compound  case  theory  remark  band position (harmonic approximation) [1/cm]
(101) surface of α-cristobalite SiO₂ with 4.9 Q³ silanols/nm²  gain peak (mostly the O-H stretch of weakly hydrogen-bonded OH bonded to Si) in the infrared difference spectrum (after less before, reacting groups only, field normal to the surface, 20 cm-1 line width) of the step Hf-O-H* + SiMe3(NMe2) → Hf-O-SiMe3* + HNMe2 (earlier: HfCl4 binds at O-H and loses Cl as HCl, then H2O replaces the grafted group's Cl with OH, releasing HCl (three times)), 1.6 nm² cell  r2SCAN+rVV10  such values missed their lab check in r2SCAN+rVV10; the product may have lower forms  3756